{"formula": "hexagonal ZrV4S8", "sg": "No. 194", "xc": "r2SCAN", "valence-band separation Ev1 − Ev2 within the VBM spin channel [eV]": 0.00}
{"formula": "trigonal BiMnInO6", "sg": "No. 163", "xc": "r²SCAN+U", "valence-band separation Ev1 − Ev2 within the VBM spin channel [eV]": 0.00}
{"formula": "Fe(SO4)F", "sg": "P-1", "xc": "r²SCAN+U", "valence-band separation Ev1 − Ev2 within the VBM spin channel [eV]": 0.05}
{"formula": "monoclinic AgPd(SO4)2", "sg": "No. 12", "xc": "r2SCAN", "valence-band separation Ev1 − Ev2 within the VBM spin channel [eV]": 0.15}
{"formula": "orthorhombic NaAuUTe3", "sg": "No. 63", "xc": "r²SCAN+rVV10", "valence-band separation Ev1 − Ev2 within the VBM spin channel [eV]": 0.00}
{"formula": "monoclinic NaTlCuCl6", "sg": "No. 5", "xc": "r²SCAN+rVV10", "valence-band separation Ev1 − Ev2 within the VBM spin channel [eV]": 0.22}
{"formula": "monoclinic Ca2CoWO6", "sg": "No. 14", "xc": "r²SCAN+U", "valence-band separation Ev1 − Ev2 within the VBM spin channel [eV]": 0.00}
{"formula": "monoclinic Ca2ZnIrO6", "sg": "No. 12", "xc": "r2SCAN", "valence-band separation Ev1 − Ev2 within the VBM spin channel [eV]": 0.29}